GW (G₀W₀@PBE) run on ZrPdSn in F-43m, +1.5% biaxial strain in the (111) plane, other dimensions held finished: theoretical smallest direct gap = 1.500 eV
WC+SOC run on half-Heusler MnPtSb finished: density of states within about 0.2 eV of the Fermi level = 0.269 states/eV per atom, mean Fermi velocity = 7.526 10⁵ m/s, largest spin moment on one atom = 3.788 μB [observed: ordered moment = 4.02 μB (half-Heusler, for Mn, spin moment only, XMCD sum rules)]
BLYP run on WMo3N4 in P2/m, +3% uniaxial strain along [010], other dimensions held finished: theoretical band gap = 0.0 eV
GGA-PBE run on hexagonal close-packed titanium (remark: without LO-TO splitting) finished: highest zone-center phonon = 175 cm-1
MACE-MPA-0 (machine-learned potential) run on Ca4BiAs in I4mm finished: shear modulus (Hill average) = 24.15 GPa, Young's modulus (Hill average) = 57.93 GPa, elastic constant C11 = 57.05 GPa, elastic constant C12 = 14.84 GPa, elastic constant C13 = 16.43 GPa, elastic constant C33 = 84.44 GPa
rev-vdW-DF2 run on Ta3Nb3C2As4 in P-3m1 (remark: doubtful: it includes the strain energy of another functional's geometry) finished: formation energy = -0.3 eV/atom
HSE06 run on Ge2SbScTe5 in P3m1, -1% uniaxial strain along [1-100] finished: theoretical band gap = 0.6 eV
optB88-vdW run on ZrTiN2 in P4/mmm, +1% uniaxial strain along [001] finished: lowest optical phonon at the zone centre (negative if imaginary) = 215.5 cm⁻¹
PET-OMat-S+D3(BJ) (machine-learned potential) run on HfSiC2 in P3m1 (remark: without LO-TO splitting) finished: highest zone-center phonon = 863 cm-1
GGA-PBE run on Y2CoGa8 in P4/mmm finished: density of states within about 0.4 eV of the Fermi level = 0.329 states/eV per atom
PET-OMAD-S+D3(BJ) (machine-learned potential) run on WMoS4 in Pm, +0.5% biaxial strain in the (001) plane finished: energy relative to the unstrained cell = 0.792 meV/atom, mean in-plane stress, positive in tension = 1.535 GPa
PW91 run on BaPbTi2O6 in P4/mmm finished: volume = 13 Å³/atom
MACE-MPA-0+D3(BJ) (machine-learned potential) run on Y2GeSiO7 in Cm finished: formation energy = -3.1 eV/atom
GGA-PBE run on GaAlNAs in Pmm2, on the lattice of GaAlNP finished: mean distance to the nearest neighbour = 2.073 Å, mean distance from the As site to its 4 nearest neighbours = 2.349 Å
LAK run on germanium(II) selenide (GeSe), sheet, on the lattice of GeTe finished: electron effective mass = 0.14 m_e
GGA-PBE run on cubic perovskite barium metatitanate, +1% biaxial strain in the (001) plane (remark: doubtful) finished: hole mass (harmonic mean over directions) = 1.185 m_e
GGA-PBE run on hcp platinum in P63/mmc finished: mean Fermi velocity = 3.635 10⁵ m/s, energy relative to the fcc structure = 55.32 meV/atom
GGA-PBE run on zircon-type ZrSiO4, +3% biaxial strain in the (100) plane (remark: doubtful) finished: electron effective mass = 2.98 m_e
GGA-PBE run on SnC4Si in P3m1 finished: density of states within about 0.4 eV of the Fermi level = 0.218 states/eV per atom
GGA-PBEsol run on HfZrSe4 in P-4m2 finished: lattice constant a = 4.572 Å, lattice constant c = 6.624 Å, density = 7.022 g/cm³, mean distance to the nearest neighbour = 2.661 Å, shortest distance from Zr to another atom = 2.666 Å
HSEsol run on copper tungsten sulfide (Cu2WS4), sheet finished: theoretical band gap = 2.6 eV
GGA-PBE run on Ga5PAs2Sb2 in Cm finished: formation energy = -0.3 eV/atom
rev-vdW-DF2 run on CaHfAu2Sn4 in P4/mmm finished: lowest optical phonon at the zone centre (negative if imaginary) = 32.05 cm⁻¹
SevenNet-0 (machine-learned potential) run on Co2AgTi in P-6m2 finished: lowest optical phonon at the zone centre (negative if imaginary) = 68.83 cm⁻¹